HSE06 gives an Al vacancy near the interface of Al2O3 on Al0.25Ga0.75N(0001) (3.4 Å into the Al0.25Ga0.75N from interface 1, the Ga face, (0001), of Al0.25Ga0.75N against Al2O3, at a site bonded to 4 N) (remark: one site in one model; this method missed its lab check) an a_iso (14N, atom with the most spin, q = -2) of 38.2 MHz. HSE06 gives a Ga-site vacancy close to the Al2SiO5/GaN(0001) interface (6.1 Å into the GaN from interface 1, the Ga face, (0001), of GaN against Al2SiO5, at a site bonded to 4 N) (remark: one site in one model; the defect moves or rebonds away from this site; this method missed its lab check) an a_iso (14N, atom with the most spin, q = +4) of 62.7 MHz.